At the PET-OMat-S (machine-learned potential) level, NbW4MoC6 (P-6m2) shows a formation energy of -0.19 eV/atom.
At the vdW-DF-C09 level, Mg₂CdZnSeS₃ (#8) shows a formation energy of -1.11 eV/atom.
According to HSE06, YScTe (#129) (remark: doubtful: it includes the strain energy of another functional's geometry) has a formation energy of -1.01 eV/atom.
According to PBEsol, Pt₃Rh (#194) has a formation energy of 0.06 eV/atom.